DFT results

At the r²SCAN+rVV10 level, TeS (P3221) (no spin) shows a calculated density of 4.63 g/cc and an atomisation energy per atom of 2.74 eV per atom.
At the r2SCAN level, trigonal CaY₂Ag₂O₅ (P3m1, trigonal) shows a calculated density of 5.30 g/cc, a decomposition energy (negative if stable) of 33 meV atom⁻¹ and an atomisation energy per atom of 5.62 eV per atom.
According to r²SCAN+rVV10, Ga3Br5 (Cm) has a calculated density of 4.06 g/cc, a decomposition energy (negative if stable) of 24 meV atom⁻¹ and an atomisation energy per atom of 2.83 eV per atom.
At the r²SCAN+rVV10 level, tetragonal CdZn₂BAs₄ (I-42m, tetragonal) shows a calculated density of 5.60 g/cc, a decomposition energy (negative if stable) of 224 meV atom⁻¹, an atomisation energy per atom of 2.87 eV per atom and a DOS at EF of 0.36 per eV per atom.
Experimentally, Bi2Te2Se (R-3m) has a density of 8.08 g/cm³ (kawazulite, calculated from X-ray cell). According to r²SCAN+rVV10, tetradymite-type Bi₂Te₂Se (R-3m, rhombohedral) has a calculated density of 7.56 g/cc, a decomposition energy (negative if stable) of -12 meV atom⁻¹ and an atomisation energy per atom of 2.91 eV per atom.
When TiSe2 (P-3m1) is measured, the density is 5.26 g/cm³ (hexagonal) and the cohesive energy is 4.49 eV per atom (heats of formation). At the r²SCAN+rVV10 level, 1T-titanium diselenide shows a calculated density of 5.17 g/cc, an atomisation energy per atom of 4.74 eV per atom and a DOS at EF of 0.177 per eV per atom.
According to r2SCAN, monoclinic BaZnSb₂O₅ (P2₁/c, monoclinic) has a calculated density of 4.75 g/cc, a decomposition energy (negative if stable) of 88 meV atom⁻¹ and an atomisation energy per atom of 4.35 eV per atom.
According to r²SCAN+rVV10, orthorhombic La₂NiSnS₆ (Pmn2₁, orthorhombic) has a calculated density of 5.20 g/cc, a decomposition energy (negative if stable) of 55 meV atom⁻¹ and an atomisation energy per atom of 5.03 eV per atom.
According to r2SCAN, In2Si (P-3m1) has a calculated density of 5.71 g/cc, an atomisation energy per atom of 3.15 eV per atom and a DOS at EF of 0.26 per eV per atom.
At the r²SCAN+rVV10 level, monoclinic Cr₂RuS₅ (C2/c, monoclinic) shows a calculated density of 4.72 g/cc and a decomposition energy (negative if stable) of 82 meV atom⁻¹.
According to r²SCAN+U+rVV10, AgVNO5 (P21/c) has a calculated density of 3.90 g/cc and a decomposition energy (negative if stable) of 61 meV atom⁻¹.
Experimentally, P2O4 (phase not stated) has a density of 2.54 g/cm³ (molecular formula P4O8). At the r²SCAN+rVV10 level, rhombohedral PO₂ (R3m, rhombohedral) shows a calculated density of 2.46 g/cc and an atomisation energy per atom of 5.01 eV per atom.
At the r2SCAN level, tetragonal Zn₃O₂ (P4₂/mcm, tetragonal) shows a calculated density of 3.72 g/cc, a decomposition energy (negative if stable) of 441 meV atom⁻¹ and an atomisation energy per atom of 2.89 eV per atom.
According to r2SCAN, orthorhombic WNiRu (Pnma, orthorhombic) has a calculated density of 14.29 g/cc, a decomposition energy (negative if stable) of 38 meV atom⁻¹, an atomisation energy per atom of 6.32 eV per atom and a DOS at EF of 0.92 per eV per atom.
At the r2SCAN level, trigonal Li₇Ni₂N₃ (P-3m1, trigonal) shows a calculated density of 2.69 g/cc, a decomposition energy (negative if stable) of 2 meV atom⁻¹ and an atomisation energy per atom of 3.32 eV per atom.
According to r²SCAN+U, NiPdF4 (P21/c) has a calculated density of 5.38 g/cc and a decomposition energy (negative if stable) of 13 meV atom⁻¹.